Simulation summary

| Crystal | Space group | System | Theory | Result |
|---|---|---|---|---|
| Pb2SnTiO6 | Fm-3m, no. 225 | - | DFT (LDA) | calculated band gap 2.54 eV |
| Tl2AsBi | I-42d | -2.4% biaxial strain in the (110) plane | PET-OMat-S (machine-learned potential) | volume 36.3 Å³/atom |